1. dilute Sb in Cu (385 °C, −1.5 GPa): PBEsol energies in the five-frequency model (remark: positive pressure is hydrostatic tension) activation energy for solute diffusion 1.81 eV